Within r2SCAN-D4//ωB97X-D3(BJ), the gas-phase dissociative electron attachment e⁻ + MoCl2(PMe3) → MoCl(PMe3)⁻ + Cl (remark: not checked against measurements) is found to have a thermochemical threshold energy at 0 K of 3.80 eV.
Within r²SCAN, mode I cleavage on (111) in Au (gold) [Fm-3m, #225] (remark: this method missed its lab check; leaves out plastic flow and lattice trapping) is found to have a Griffith mode-I fracture toughness (lowest over the crack front's directions) of 0.328 MPa m^0.5 and a Griffith mode-I fracture toughness (highest over the crack front's directions) of 0.337 MPa m^0.5.
Within RPBE//r2SCAN+rVV10, the reaction Mo(CO)6 → Mo(CO)5* + CO* (dissociative adsorption) on clean Al(111) (surface supercell of 1.10 nm²) (remark: r2SCAN+rVV10 missed its lab check on barriers) is found to have an activation barrier (from the adsorbed state) of 1.35 eV, a transition-state energy (relative to the separated reactants) of 1.54 eV, a reverse barrier of 0.80 eV and an overall barrier (largest rise from any state to a later one) of 1.54 eV.
Within PBEsol, Rh self-diffusion along the coincidence interface of Rh(111) with Ti-terminated TiN(111) (surface cell ratio 16:13, misorientation 13.9°, ε1 = -0.4% and ε2 = -0.4% in TiN) (remark: the same calculation in r2SCAN missed its lab check; an idealized interface) is found to have a migration barrier of the Rh vacancy (along [-101]) of 1.98 eV, a migration barrier of the Rh vacancy (along [1-21]) of 1.98 eV, a migration barrier of the Rh self-interstitial (along [-101]) of 1.53 eV and a migration barrier of the Rh self-interstitial (along [1-21]) of 1.53 eV.
the (001) surface of brookite (Pbca) TiO2 (long axis a, with water at a chemical potential of -1.5 eV from a free molecule's energy at 0 K, lowest termination found) was studied in r2SCAN+rVV10 (remark: not checked against measurements), where its water coverage equals 2.0 H2O per nm².
the (21-30) 180° domain wall in wurtzite ZnO (IDB* wall with one kink per 2.5 unit cells, moving by kink propagation) was studied in r2SCAN+rVV10 (remark: not checked against measurements), where its wall energy equals 208.9 mJ/m², its barrier for the whole wall to move one step equals 88.7 mJ/m², its field that removes the barrier for the whole wall to move at 0 K equals 16 MV/cm and its change in polarization across the wall equals 170.3 μC/cm².
the reaction AlCpCl2* → AlCl2* + (Cp)* on Al-terminated γ-TiAl(110) was studied in r2SCAN+rVV10//rev-vdW-DF2 (remark: the same calculation in rev-vdW-DF2 missed its lab check; the slab's lower magnetic state isn't used), where its activation barrier from the adsorbed reactant equals 0.43 eV and its energy of the transition state relative to the gas-phase reactant equals -1.60 eV.
Within transition-state theory on rev-vdW-DF2//r2SCAN+rVV10, the reaction O-[C3H9Si]* + HfCp2Me2 → O-Hf(C5H5)2Me* + [C3H9Si]Me (HfCp2Me2 = bis(cyclopentadienyl)dimethylhafnium) at a full inhibitor layer of (dimethylamino)trimethylsilane (bound by SiMe3(NMe2) + H* → SiC3H9* + C2H7N; 2.8 per nm²), less one molecule per cell, on amorphous SiO₂ with 4.1 OH/nm² (lateral cell area 1.45 nm², under 10 Pa of gas) (remark: not checked against measurements; an unconfirmed saddle; one patch of a glass that a learned potential made; the slab has a lower form; with estimated vibrations) is found to have a log10 of the rate constant of the reaction from the adsorbed state in s⁻¹ (250 °C) of -7.5.